Calculated properties

a-InGaZnO<sub>4</sub> (low density, 5.24 g/cc), In atom (bonded to 5 O; 3.37 Å from the defect) at interstitial H (charge -1; as a hydroxyl; nearest metals Zn at 2.4 Å, In at 2.6 Å, In at 3.0 Å, Ga at 3.2 Å and Ga at 3.2 Å) / r²SCAN (remark: such values missed their lab check, which had only other elements; a learned potential made the glass; metals trap two of the electrons, and in HSE06 such forms are almost never as stable as charge +1; includes a lasting rearrangement of the glass) / C_Q(¹¹⁵In): 238 MHz / η (EFG): 0.62